Calculated properties

Task: estimate the LDA result for the Ba4Zr3O10 member of the Ruddlesden-Popper homologous series ((001) growth plane, -2% equibiaxial strain, Cmce, ideal Ruddlesden–Popper axes a ≤ b) (remark: the same calculation in PBEsol on the r2SCAN+rVV10 structure missed its lab check; the Ruddlesden-Popper cell can't hold tilts that may lower it).
Answer: aa component of the electronic dielectric tensor 4.75, b-axis optical permittivity 4.75 and ε^∞_cc 4.80

Q: What does PBEsol on r²SCAN+rVV10 geometries give for Dy/F co-substituted anatase TiO2 with 1 Dy on the Ti sublattice and 1 F on the O sublattice per 16 f.u. (stress-free Pm cell, most stable ordering found, in the frame of the ideal anatase cell with a ≤ b) (remark: this method missed its lab check; functionals give different space groups)?
A: The aa component of the electronic dielectric tensor is 6.31, the b-axis optical permittivity is 6.49 and the ε^∞_cc is 5.94.

Task: estimate the LDA result for Ba-deficient perovskite BaZrO3 with 1 Ba-site vacancy and 2 Ba-site Y per 8 f.u. (most stable configuration found, relaxed to zero stress, Pmm2, apc ≤ bpc ≤ cpc) (remark: the same calculation in PBEsol on the r2SCAN+rVV10 structure missed its lab check).
Answer: aa component of the electronic dielectric tensor 4.77, b-axis optical permittivity 4.87 and ε^∞_cc 4.86

Task: estimate the GGA-PBEsol result for perovskite BaTiO3:In,Ta (1 In_Ti + 1 Ta_Ti per 8 f.u.) (minimum-energy configuration among those sampled, fully optimized, Cm symmetry, a ≤ b ≤ c in pseudocubic notation) (remark: the same calculation in PBEsol on the r2SCAN+rVV10 structure missed its lab check).
Answer: aa component of the electronic dielectric tensor 5.61, b-axis optical permittivity 5.61 and ε^∞_cc 5.38

Q: What does LDA give for Ruddlesden-Popper Ca5Ti4O13 (stress-free, space group Cmc21, the ideal Ruddlesden-Popper cell's axes a ≤ b) (remark: the same calculation in PBEsol on the r2SCAN+rVV10 structure missed its lab check)?
A: The aa component of the electronic dielectric tensor is 5.88, the b-axis optical permittivity is 5.88 and the ε^∞_cc is 5.67.

Task: estimate the PBEsol on r²SCAN+rVV10 geometries result for RP-phase Sr5Ti4O13 co-doped with 1 K at the Sr site and 1 Ta at the Ti site per 2 f.u. (lowest-energy ordering found, relaxed to zero stress, SG C2, in-plane axes of the ideal Ruddlesden-Popper cell labeled a ≤ b) (remark: this method missed its lab check).
Answer: aa component of the electronic dielectric tensor 5.62, b-axis optical permittivity 5.62 and ε^∞_cc 5.21

Task: estimate the PBEsol on r²SCAN+rVV10 geometries result for an anatase TiO2 supercell of 16 formula units with 1 Ti replaced by Nd and 1 H added interstitially (stress-free Pm cell, most stable ordering found, in the frame of the ideal anatase cell with a ≤ b) (remark: this method missed its lab check).
Answer: aa component of the electronic dielectric tensor 6.43, b-axis optical permittivity 6.31 and ε^∞_cc 5.84

Q: What does GGA-PBEsol give for a perovskite BaTiO3 supercell of 8 formula units with 1 Ti replaced by Ga and 1 H added interstitially (lowest-energy configuration found, zero stress, space group P1, pseudocubic axes with a ≤ b ≤ c) (remark: the same calculation in PBEsol on the r2SCAN+rVV10 structure missed its lab check)?
A: The aa component of the electronic dielectric tensor is 5.95, the b-axis optical permittivity is 5.71 and the ε^∞_cc is 5.56.

Q: What does LDA give for perovskite BaTiO3 with 4 Bi for Ba and 4 Sc for Ti in 8 formula units (one quasi-random cell, stress-free, space group Cc, pseudocubic axes a ≤ b ≤ c) (remark: the same calculation in PBEsol on the r2SCAN+rVV10 structure missed its lab check)?
A: The aa component of the electronic dielectric tensor is 5.87, the b-axis optical permittivity is 5.87 and the ε^∞_cc is 5.48.